{"compound": "B3 aluminium arsenide", "system": "+1.6% biaxial strain in the (110) plane", "method": "DFT-PBEsol", "hole effective mass m_h* harmonically averaged over directions [m_0]": 0.220}
{"compound": "trigonal Cu2ScAlO4 (copper scandium aluminum oxide)", "space_group": "P-3m1", "method": "DFT-PBE", "remark": "doubtful", "hole effective mass m_h* harmonically averaged over directions [m_0]": 1.377}
{"compound": "alpha-quartz silicon(IV) oxide", "space_group": "P3_121", "system": "+2.4% biaxial strain in the (0001) plane, other dimensions held", "method": "PW91", "remark": "doubtful", "hole effective mass m_h* harmonically averaged over directions [m_0]": 3.443}
{"compound": "tetragonal CdZnTe2 (cadmium zinc telluride)", "space_group": "P-4m2", "system": "+1.6% uniaxial strain along [001], other dimensions held", "method": "PBEsol+D3(BJ)", "hole effective mass m_h* harmonically averaged over directions [m_0]": 0.179, "total energy per atom referenced to zero strain [meV/atom]": 1.664, "applied uniaxial stress (σ > 0 for tension) [GPa]": 1.047}
{"compound": "orthorhombic LiAlHf2O6 (lithium aluminum hafnium oxide)", "space_group": "Pmm2", "method": "DFT-PBE", "remark": "doubtful", "hole effective mass m_h* harmonically averaged over directions [m_0]": 1.954}
{"compound": "monoclinic TiGeO4", "space_group": "P2_1/c", "system": "on the lattice of SnGeO4", "method": "DFT-PBEsol", "hole effective mass m_h* harmonically averaged over directions [m_0]": 1.899}
{"compound": "InGaAl2O6", "space_group": "Cm", "system": "-1% uniaxial strain along [100]", "method": "DFT-PBE", "remark": "doubtful", "hole effective mass m_h* harmonically averaged over directions [m_0]": 0.899}
{"compound": "rhombohedral Ge9Si", "space_group": "R3m", "method": "PBE+D3(BJ)", "remark": "doubtful: the gap is so narrow that the bands may be inverted", "hole effective mass m_h* harmonically averaged over directions [m_0]": 0.039}
{"compound": "rhombohedral lanthanum lutetium oxide", "space_group": "R-3c", "system": "at 4 GPa", "method": "DFT-PBEsol", "hole effective mass m_h* harmonically averaged over directions [m_0]": 0.919}
{"compound": "monoclinic ScInAl2N4 (scandium indium aluminum nitride)", "space_group": "Pm", "system": "+1.2% uniaxial strain along [010]", "method": "DFT-PBE", "remark": "doubtful", "hole effective mass m_h* harmonically averaged over directions [m_0]": 1.425}
{"compound": "B2CSe", "space_group": "P3m1", "method": "DFT-PBE", "hole effective mass m_h* harmonically averaged over directions [m_0]": 0.358}
{"compound": "trigonal InSc4BN6", "space_group": "P3m1", "method": "DFT-r2SCAN", "hole effective mass m_h* harmonically averaged over directions [m_0]": 0.642}
{"compound": "orthorhombic YAlZrO5 (yttrium aluminum zirconium oxide)", "space_group": "Amm2", "system": "at 6 GPa", "method": "MS2", "hole effective mass m_h* harmonically averaged over directions [m_0]": 1.984}
{"compound": "Al3B5N8", "space_group": "Imm2", "method": "optB88-vdW", "remark": "doubtful", "hole effective mass m_h* harmonically averaged over directions [m_0]": 1.662}
{"compound": "gamma-trisilicon tetranitride", "method": "BLYP", "hole effective mass m_h* harmonically averaged over directions [m_0]": 0.830}
{"compound": "tetragonal PbSrTi2O6 (lead strontium titanium oxide)", "space_group": "P4/mmm", "method": "SCAN", "remark": "doubtful", "hole effective mass m_h* harmonically averaged over directions [m_0]": 1.408}
{"compound": "orthorhombic BaAg2SnS4 (barium silver tin sulfide)", "space_group": "I222", "method": "DFT-PBEsol", "remark": "doubtful: the gap is so narrow that the bands may be inverted", "hole effective mass m_h* harmonically averaged over directions [m_0]": 0.384}
{"compound": "Cs2PtC2", "space_group": "P-3m1", "system": "+4.5% uniaxial strain along [0001]", "method": "DFT-PBE", "remark": "doubtful", "hole effective mass m_h* harmonically averaged over directions [m_0]": 0.567}
{"compound": "triclinic SbAsNb2O8", "space_group": "P1", "method": "DFT-PBEsol", "hole effective mass m_h* harmonically averaged over directions [m_0]": 1.015}
{"compound": "orthorhombic MgSiV2O8", "space_group": "Amm2", "method": "DFT-PBE", "hole effective mass m_h* harmonically averaged over directions [m_0]": 2.526}
{"compound": "zinc-blende SiSn", "system": "-1% uniaxial strain along [111]", "method": "DFT-PBE", "remark": "doubtful: the gap is so narrow that the bands may be inverted", "hole effective mass m_h* harmonically averaged over directions [m_0]": 0.062}
{"compound": "Pb2ZrTiO6", "space_group": "R3m", "method": "DFT-PBEsol", "hole effective mass m_h* harmonically averaged over directions [m_0]": 0.617}
{"compound": "orthorhombic MgCdSSe", "space_group": "Pmm2", "method": "TASK", "hole effective mass m_h* harmonically averaged over directions [m_0]": 0.586}
{"compound": "tetragonal Sr2TiPbO6 (strontium titanium lead oxide)", "space_group": "P4/mmm", "method": "DFT-PBEsol", "hole effective mass m_h* harmonically averaged over directions [m_0]": 1.216}
{"compound": "tetragonal Cs3TaO8 (cesium tantalum oxide)", "space_group": "I-42m", "system": "+1.5% biaxial strain in the (110) plane", "method": "DFT (LDA)", "remark": "doubtful", "hole effective mass m_h* harmonically averaged over directions [m_0]": 3.655}
{"compound": "orthorhombic strontium metaplumbate", "space_group": "Imma", "method": "DFT-PBE", "remark": "doubtful", "hole effective mass m_h* harmonically averaged over directions [m_0]": 0.942}
{"compound": "MoWS2Te2", "system": "free-standing 2D crystal, +1% biaxial strain in its plane", "method": "vdW-DF-cx", "remark": "doubtful", "hole effective mass m_h* harmonically averaged over directions [m_0]": 1.392}
{"compound": "hexagonal Zr3Ge3N8", "space_group": "P-6", "method": "DFT-PBEsol", "hole effective mass m_h* harmonically averaged over directions [m_0]": 1.266}
{"compound": "ScYAl2O6", "space_group": "P-3m1", "system": "-3% biaxial strain in the (0001) plane, other dimensions held", "method": "DFT (LDA)", "hole effective mass m_h* harmonically averaged over directions [m_0]": 1.145}
{"compound": "proustite (silver orthothioarsenite)", "method": "DFT-r2SCAN", "hole effective mass m_h* harmonically averaged over directions [m_0]": 0.548}
{"compound": "orthorhombic SnSi5Ge6", "space_group": "Pmm2", "method": "GLLB-SC", "hole effective mass m_h* harmonically averaged over directions [m_0]": 0.167}
{"compound": "orthorhombic Na5LiS6 (sodium lithium sulfide)", "space_group": "Amm2", "system": "-1.5% biaxial strain in the (001) plane", "method": "DFT (LDA)", "hole effective mass m_h* harmonically averaged over directions [m_0]": 0.929}